First-principles data

| crystal | space group | case | theory | remark | result |
|---|---|---|---|---|---|
| orthorhombic Au$_{6}$Ag$_{2}$Ge | Cmmm | (010) face, 7.0 Å film | r2SCAN+SOC | - | work function 4.9 eV |
| monoclinic Fe$_{2}$Pt$_{2}$PdNi | Cm | (010) face, 7.6 Å film | HSE12 | - | magnetization M 1.5 Bohr magnetons per atom |
| tetragonal ScTi$_{2}$InC | P4/mmm | - | r2SCAN-L | - | DOS within ~0.4 eV of E$_{F}$ 0.699 states/eV per atom |
| orthorhombic Sr$_{2}$Ga$_{3}$ | Fdd2 | Sn dopant on a Ga site (10-fold site), 1 in 18 | DFT (r2SCAN) | - | DOS within ~0.4 eV of E$_{F}$ 0.455 states/eV per atom |
| La2RhSn4 | Amm2 | (010) surface, 6.9 Å film | DFT (PBEsol) | doubtful: the cell's symmetry or starting geometry may have kept it from a lower structure | DOS within ~0.2 eV of E$_{F}$ 0.908 states/eV per atom |
| monoclinic Na$_{2}$CN$_{2}$ | C2/m | (100) face, 7.1 Å film | sX-LDA | - | theoretical bandgap energy 2.7 eV |
| monoclinic SrZn$_{2}$Sn$_{2}$ | P2$_{1}$/m | (100) face, 4.7 Å film | r2SCAN+rVV10 | - | DOS within ~0.2 eV of E$_{F}$ 0.418 states/eV per atom |
| HfVS2Se2 | - | sheet | DFT (r2SCAN) | - | work function 6.0 eV |
| triclinic SrAg$_{9}$Zn$_{3}$ | P$\bar{1}$ | - | hybrid DFT (HSE06) | - | DOS within ~0.4 eV of E$_{F}$ 0.295 states/eV per atom |
| Ba2PbF6 | Immm | (100) surface, 8.6 Å film | DFT (PBEsol) | - | electron affinity χ 0.8 eV |
| orthorhombic Ba$_{2}$Bi$_{2}$LiAgS$_{2}$Se$_{4}$ | Amm2 | - | PET-OMAD-S+D3(BJ) (machine-learned potential) | - | E$_{form}$ -1.1 eV per atom |
| LaNiAs2 | P4/nmm | (100) surface, 7.9 Å film | HSE12 | doubtful: it includes the strain energy of another functional's geometry | surface energy σ 0.8 J m-2 |
| triclinic MoCo$_{3}$Si$_{3}$Ge | P1 | - | PET-OMat-S (machine-learned potential) | - | incompressibility 176 GPa |
| tetragonal HfNbTi$_{3}$C$_{5}$ | I4mm | - | SevenNet-0 (machine-learned potential) | - | volume per atom 11 Å³ per atom |
| Hf2Cr3Mn | R-3m | Ta substituting for Hf, 1 in 8 | DFT (r2SCAN) | - | DOS within ~0.4 eV of E$_{F}$ 0.765 states/eV per atom |
| tetragonal TaRh$_{2}$ | I4$_{1}$/amd | (001) face, 17.9 Å film | DFT (PBEsol) | - | surface energy σ 2.9 J m-2 |
| monoclinic In$_{2}$AsSb | Pm | - | B1WC | - | theoretical occupied-unoccupied gap 0.046 eV |
| monoclinic Rh$_{3}$CuGa$_{4}$ | C2/m | - | r2SCAN+rVV10 | - | DOS within ~0.4 eV of E$_{F}$ 0.301 states/eV per atom |
| tetragonal Fe$_{2}$NiAs | I4/mmm | (100) face, 3.5 Å film | DFT (r2SCAN) | - | magnetization M 1.7 Bohr magnetons per atom |
| TaV3Te8 | R-3m | sheet, 2 layers | DFT-LDA | - | work function 5.0 eV |
| ZrIrGa2 | Cmcm | - | r2SCAN+SOC | - | DOS within ~0.4 eV of E$_{F}$ 0.425 states/eV per atom |
| orthorhombic Ge$_{3}$O$_{4}$ | Pbam | (010) face, 12.5 Å film | DFT (PBEsol) | - | electron affinity χ 4.1 eV |
| tetragonal YB$_{2}$C$_{2}$ | I4/mcm | (101) face, 12.7 Å film | DFT (r2SCAN) | - | surface energy σ 1.7 J m-2 |
| trigonal YNiSn | P31m | neutral vacant Ni site (next to 6 Sn and 3 Y), 27-atom cell, from the pure elements | hybrid DFT (HSE06) | doubtful: it includes the strain energy of another functional's geometry | ΔE$_{f}$ 1.6 eV |